HISS gives a regular near-interface Si-Si bond in SiO2/Si(001) after H addition (model 2) (located in Si, interface 1 at a distance of 1.9 Å) (remark: one site in one model; the passivant doesn't stay bonded at the defect; the defect moves or rebonds away from this site; includes a wider rearrangement of the stack; the same calculation in HSE06 missed its lab check) a Fermi energy relative to the Si VBM at which charge states +1 and 0 are equally stable of 0.75 eV and a Fermi energy relative to the Si VBM at which charge states 0 and -1 are equally stable of 1.40 eV.

optB88-vdW//rev-vdW-DF2 gives the ring-opening step cyclo[CCHCHCHCH]* -> CHCHCHCHC* on the Co(0001) surface (remark: not checked against measurements) a ΔEr (each adsorbed species calculated separately) of -0.50 eV.

rev-vdW-DF2//r²SCAN+rVV10 predicts that the reaction N-H* + N-GaMe2* → (N)2GaMe* + CH4 (later ligand exchange; following N-H* + GaMe3 → N-GaMe2* + CH4; the grafted Ga is bonded to one N and one NH2 of the surface) on GaN(10-10), with one NH2 on each top Ga and one H on each top N (0.99 nm² cell) (remark: r2SCAN+rVV10 missed its lab check on barriers; a lower path may exist) has an activation energy of 1.69 eV.

binary-encounter-Bethe (BEB) theory on Hartree-Fock orbitals with an ωB97M-V threshold gives gaseous ZrO (name: zirconium monoxide) (remark: not checked against measurements; its ionization threshold is unsure; Hartree-Fock's electronic state may differ from DFT's; a ground state's spin is unsure; spin-contaminated) a peak value of the total electron ionisation cross-section Q_ion of 7.35 Å² and a peak position of the electron-impact ionization cross section of 59 eV.

optB88-vdW//rev-vdW-DF2 predicts that COH* → OH* + C* on the Si-terminated (011) surface of MnP-type RhSi (b < a < c) (remark: the same calculation in rev-vdW-DF2 missed its lab check) has an ETS − EIS, with the adsorbed reactant as initial state of 0.93 eV.

RPBE on rescaled rev-vdW-DF2 geometries predicts that subsurface H interstitial in Ir(111) (1.7 hydrogen atoms per nm², in the most stable of the sites lying up to 2.15 Å under the surface) (remark: the same calculation in rev-vdW-DF2 missed its lab check on pure metals) has an absorption energy per H atom with respect to H2 gas (negative when exothermic) of 1.22 eV and a ΔE relative to on-surface H of 1.58 eV.

DFT (r2SCAN) gives interstitial O at the coincidence interface of tetragonal MoSi2(110) with bcc Ta(110) (lowest-energy site, 1 solute per 1.06 nm², 3:7 coincidence of surface cells, 24.7° rotation, Ta strained 1.4% and -3.1%) (remark: an idealized interface, with no sites tried inside the Ta) a distance between the oxygen solute and its closest tantalum neighbor of 2.01 Å, a Bader charge of the oxygen solute of -1.38 e and a V_Voronoi of the O solute of 10.8 Å^3.

ωB97X-D3(BJ) gives gaseous GeH(CF3) (name: hydrido(trifluoromethyl)germanium) a Ge Hirshfeld charge of 0.31 e, a H Hirshfeld charge of -0.08 e and a Hirshfeld charge on the CF₃ group of -0.22 e.

hybrid DFT (HSE06) gives a substitutional gadolinium impurity at the molybdenum site (GdMo) in 2H-molybdenum disulfide (remark: not converged with the cell's size; not checked against measurements; 4f levels left out) a (1-/2-) defect level above the top of the valence band of 0.86 eV and a (1-/2-) defect level below the bottom of the conduction band of 0.59 eV.

HSE06 on r²SCAN geometries gives an O atom (neighbours Ga at 1.84 Å (which has 4 O), Ga at 1.92 Å (4 O), In at 2.09 Å (5 O); 2.4 Å from the defect) at an O vacancy (charge +2; the missing O was bonded to 2 In and 1 Ga; nearest metals In at 2.2 Å, In at 2.2 Å, Ga at 2.3 Å, Ga at 3.5 Å and Ga at 3.5 Å) in a-In-Ga-O (cation ratio In:Ga = 1:1) (remark: such values missed their lab check; a learned potential made the glass) a ¹⁷O NMR quadrupolar coupling parameter C_Q of 6.56 MHz and an electric field gradient asymmetry parameter of 0.35.

r²SCAN+rVV10//rev-vdW-DF2 predicts that SiH3Br adsorbed on the Si-terminated TiSi(210) surface (b < c < a) (remark: the same calculation in rev-vdW-DF2 missed its lab check on binding energies) has a ΔG_ads (harmonic approximation, 200 °C, 10 Pa) of -0.38 eV, a ΔG_ads (harmonic approximation, 300 °C, 10 Pa) of -0.12 eV and a ΔG_ads (harmonic approximation, 400 °C, 10 Pa) of 0.14 eV.

ωB97M-V//ωB97X-D3(BJ) gives dissociative electron ionisation of an isolated SnF2Cl molecule into SnFCl⁺, atomic fluorine and 2 outgoing electrons (remark: not checked against measurements) a thermochemical onset at 0 K of 13.16 eV.

hybrid DFT (HSE06) gives a substitutional arsenic impurity (AsC) in cubic diamond (carbon) (remark: a further charge may be stable; this method missed its lab check) an upper limit of the stable charge-state range of 1 e and a lowest stable charge state of 0.00 e.

rev-vdW-DF2 gives an ordered monolayer of the thiol C4H10S (R-SH → RS* + ½ H2, R = butyl) on bare Pt(111) surface (3.75 molecules per square nanometre, with 1 in the computational cell) a count of tail torsion angles in the gauche state of 0 per cell, an average number of bonds between adsorbate and surface, Nb of 3 per molecule and an average S–Pt bond length (molecule–surface) of 2.51 Å.

RPBE predicts that nitrogen-vacancy-assisted migration of nitrogen-site oxygen in rock-salt titanium nitride in Fm-3m (path: the lowest for long-range travel) (remark: a rival form or path lies close; not checked against measurements) has a lowest eigenvalue of the saddle-point elastic dipole tensor relative to the orientation-averaged ground state (positive for lattice expansion) of 5.6 eV, a middle eigenvalue of ΔP = P_saddle − ⟨P_ground state⟩, with ⟨ ⟩ the average over orientations (positive for lattice expansion) of 8.0 eV and a highest principal value of the activation elastic dipole tensor (saddle point minus orientation-averaged ground state, positive for expansion) of 18.0 eV.

LAK on r²SCAN geometries predicts that an O atom (bonded to 1 In, 1 Ga and 1 Zn at 1.82 to 2.10 Å) in low-density amorphous InGaZnO4 (5.53 g/cm³) (melt-quench model no. 2, without defects) (remark: such values missed their lab check; a learned potential made the glass; the sign means little, as η is near 1) has a ¹⁷O NMR quadrupolar coupling parameter C_Q of 4.67 MHz.

hybrid DFT (HSE06) gives wurtzite AlN with 4.17% Zn and 4.17% Zr on the cation sublattice (cell and ions relaxed to zero stress, single Al44Zn2Zr2N48 SQS cell) (remark: this method missed its lab check) a calculated Eg (counting any defect levels) of 4.89 eV.

r²SCAN+rVV10 gives one Rh atom on free-standing pristine monolayer 1H-WS2 (where it lands, in a periodic sheet of 81 atoms) a highest occupied eigenvalue aligned to the electrostatic vacuum potential on the atom's side of -5.17 eV and a lowest unoccupied eigenvalue aligned to the electrostatic vacuum potential on the atom's side of -4.80 eV.

optB88-vdW//r²SCAN+rVV10 predicts that the reaction N-H* + HfCl4 → N-HfCl3* + HCl at a full inhibitor layer of acetylacetone (enol) (bound by Hacac + NH2* → C5H7O2* + NH3; 3.4 per nm²) on a-Si3N4 with 4.3 NH2/nm² and 4.3 NH/nm² (simulation cell cross-section 1.16 nm²) (remark: not checked against measurements; an unconfirmed saddle; its edge-sharing tetrahedra may be unusually reactive; one patch of a glass that a learned potential made; the slab has a lower form) has a transition-state energy relative to the separated reactants of 1.62 eV, an activation energy Ea referenced to the adsorbed state of 3.06 eV and an inhibitor-induced shift in transition-state energy (inhibited minus uninhibited surface, each at its best site) of 2.85 eV.

optB88-vdW//rev-vdW-DF2 predicts that CH3CHCHC adsorbed on Al-terminated theta-CuAl2(001) (remark: the same calculation in rev-vdW-DF2 missed its lab check) has an energy of formation from CH4(g) and H2(g) of 3.47 eV.

r²SCAN+rVV10 gives SiH4 on the As-dimer-terminated GaAs(100)-(2×2) surface with one H on each dimer (intact molecule, surface coverage 0.78 nm^-2) an E_def(surface) of 0.00 eV, a deformation energy of the adsorbate of 0.00 eV, an interaction energy between the distorted adsorbate and distorted surface of -0.25 eV, a nonlocal correlation contribution to the adsorption energy (dispersion) of -0.16 eV, a zero-point vibrational energy difference upon adsorption of 0.03 eV and a highest harmonic wavenumber of the adsorbate of 2240 1/cm.

ωB97X-D3(BJ) gives the HF + cyclo-(OSiH2OSiH2OSiH2OSiH2) → HOSiH2OSiH2OSiH2OSiH2F transition state (gas phase) (singlet path; second reactant: a molecular model of a siloxane ring of four Si; surface modeled: silica) an interatomic distance R(Si-F) of the incipient bond of 1.94 Å and a Mayer bond order of the forming Si-F bond of 0.57.

RPBE + defect scattering theory predicts that off-center N on Si's site in ScSi (scandium monosilicide) in Cmcm (remark: not checked against measurements) has an average residual resistivity per at.% over crystal directions, dilute limit of 56.7 μΩ cm per at.%.

DLPNO-CCSD(T)/CBS//B3LYP-D4 plus ωB97M-V/SMD solvation with no outer waters gives aqueous-phase ligand substitution ([Ag(NH3)(H2O)3]⁺ + NH3 → [Ag(NH3)2]⁺ + 3 H2O) (remark: the same calculation in ωB97M-V/SMD missed its lab check; the method's mean absolute error on like measurements is 9.5 log units) a binding constant expressed as log10 K at 25 °C of 11.5.